## MoSnS2Te2 (space group Imm2, orthorhombic)
SevenNet-l3i5 (machine-learned potential) results
enthalpy of formation: -0.4 eV atom⁻¹

## L21 MnCo2Ga
PET-OMat-S (machine-learned potential) results
B0: 199 GPa